Simulation summary

Compound & Space group & System & Theory & Remark & Impurity solution energy relative to its pure element [eV] \\
\hline
MoN & P6$_{3}$/mmc, No. 194 & dilute Ti$_{\mathrm{Mo}}$ center & r2SCAN meta-GGA & with a chemical potential of 0.0 eV for the replaced atom & -3.45 \\
tetragonal Fe$_{2}$B & - & dilute F$_{\mathrm{B}}$ center & r2SCAN meta-GGA & with a chemical potential of -0.73 eV for the replaced atom & 0.77 \\
TiRu3O8 & Immm & dilute Ag solute & r2SCAN meta-GGA & it replaces Ti; with a chemical potential of -7.78 eV for the replaced atom & 1.93 \\
ScTi$_{2}$N$_{3}$ & Immm, No. 71 & dilute Mn solute & r2SCAN meta-GGA & it replaces Sc; with a chemical potential of -3.35 eV for the replaced atom & 0.01 \\
Ni$_{2}$B & I4/mcm, No. 140 & dilute O$_{\mathrm{B}}$ center & r2SCAN meta-GGA & with a chemical potential of -0.66 eV for the replaced atom & 1.25 \\
ZrCuSiAs & P4/nmm & dilute Sb solute & r2SCAN meta-GGA & it replaces Si; with a chemical potential of 0.0 eV for the replaced atom & 0.70 \\
Ti3B4 & Immm & dilute Si solute & r2SCAN meta-GGA & it replaces B; with a chemical potential of -1.59 eV for the replaced atom & -0.32 \\
LaAsS & Pnma, No. 62 & dilute Sn solute & r2SCAN meta-GGA & it replaces As; with a chemical potential of -0.42 eV for the replaced atom & 0.59 \\